{"compound": "AuGa5Te8", "space_group": "P-42m", "method": "DFT-HSE06", "calculated minimum direct energy gap [eV]": 0.99, "calculated band gap with SOC [eV]": 0.73, "calculated direct band gap with SOC [eV]": 0.76}
{"compound": "trigonal Sb2Se2BrCl", "space_group": "No. 156", "method": "DFT-HSE06", "calculated minimum direct energy gap [eV]": 1.33, "calculated band gap with SOC [eV]": 1.14, "calculated direct band gap with SOC [eV]": 1.19}
{"compound": "monoclinic SrSb2O4", "space_group": "No. 12", "method": "DFT-HSE06", "calculated minimum direct energy gap [eV]": 4.25, "calculated band gap with SOC [eV]": 3.94, "calculated direct band gap with SOC [eV]": 4.24}
{"compound": "monoclinic Sr4PI5", "space_group": "No. 12", "method": "DFT-HSE06", "calculated minimum direct energy gap [eV]": 2.79, "calculated band gap with SOC [eV]": 2.74, "calculated direct band gap with SOC [eV]": 2.77}
{"compound": "MgFe2PdO6", "space_group": "R3", "method": "DFT-HSE06", "calculated minimum direct energy gap [eV]": 2.76}
{"compound": "MgMnCl4", "space_group": "R-3m", "method": "DFT-HSE06", "calculated minimum direct energy gap [eV]": 5.54}
{"compound": "orthorhombic BaYbCo4O7", "space_group": "No. 33", "method": "r²SCAN+U", "calculated minimum direct energy gap [eV]": 0.64}
{"compound": "monoclinic Sr4GeI4", "space_group": "No. 12", "method": "DFT-HSE06", "calculated minimum direct energy gap [eV]": 1.01, "calculated band gap with SOC [eV]": 0.94, "calculated direct band gap with SOC [eV]": 1.01}
{"compound": "FeAlH3", "space_group": "Cmcm", "method": "DFT-HSE06", "calculated minimum direct energy gap [eV]": 1.20, "calculated band gap with SOC [eV]": 1.18}
{"compound": "tetragonal Zr3Pd4Bi2Sb2", "space_group": "No. 121", "method": "DFT-HSE06", "calculated minimum direct energy gap [eV]": 1.32, "calculated band gap with SOC [eV]": 0.77, "calculated direct band gap with SOC [eV]": 1.14}
{"compound": "orthorhombic Sr2NiH6", "space_group": "No. 64", "method": "DFT-r2SCAN", "calculated minimum direct energy gap [eV]": 1.03}
{"compound": "triclinic K2BaPu3O12", "space_group": "No. 2", "method": "DFT-HSE06", "calculated minimum direct energy gap [eV]": 2.78}
{"compound": "RbK2GaI4", "space_group": "P2/m", "method": "DFT-HSE06", "calculated minimum direct energy gap [eV]": 3.98, "calculated band gap with SOC [eV]": 3.83, "calculated direct band gap with SOC [eV]": 3.86}
{"compound": "Sr2MgBiSb", "space_group": "Cmc21", "method": "DFT-HSE06", "calculated minimum direct energy gap [eV]": 1.48, "calculated band gap with SOC [eV]": 0.88, "calculated direct band gap with SOC [eV]": 1.08}
{"compound": "monoclinic Na3Sr2WO6", "space_group": "No. 12", "method": "DFT-HSE06", "calculated minimum direct energy gap [eV]": 1.86}
{"compound": "monoclinic U2ClF6", "space_group": "No. 12", "method": "DFT-HSE06", "calculated minimum direct energy gap [eV]": 0.26}